Y-Ni-Sn compound Y₆Ni₂Sn [#71] by r2SCAN -> formation enthalpy -0.4 eV/atom
Rb-Pt-Ag compound Rb₃Pt₂Ag [#72] by r²SCAN+rVV10 -> formation enthalpy 0.3 eV/atom
yttrium protactinium oxide (YPaO₄) [#12] by r2SCAN -> formation enthalpy -4.0 eV/atom
Ba₂BC₂N₂(CN) [#160] by PBEsol -> formation enthalpy -0.3 eV/atom
HfMoTe₂S₂ [#156] by PBEsol -> formation enthalpy -0.9 eV/atom
RaNiO3 [P63/mmc] by r2SCAN -> formation enthalpy -1.9 eV/atom
barium cadmium telluride (Ba₂CdTe₃) [#62] by r2SCAN -> formation enthalpy -1.6 eV/atom
lead lanthanum rhenium oxide (PbLa₂ReO₆) [#2] by r2SCAN -> formation enthalpy -2.6 eV/atom